{"formula": "wurtzite gallium nitride", "case": "Fe–Sc defect pair (Fe_Ga–Sc_Ga), charge 0, spin 5/2, about C1 symmetry, nucleus: Ga with 4 N at 1.93 to 1.96 Å, 3.24 Å from the atom with the most spin", "xc": "PBEsol on HSE06 geometries", "quadrupole coupling eQVzz/h of ⁶⁹Ga [MHz]": 4.44, "net spin on the atom (in its Voronoi cell) [electrons]": 0.015}